Calculated properties

## TaOsFeZn (space group Imm2, orthorhombic)
HSE results
DOS within ~0.4 eV of E$_F$: 0.308 states/eV per atom
spin polarization P close to the Fermi level: 57.42 %
highest spin magnetic moment among all atomic sites: 3.251 Bohr magnetons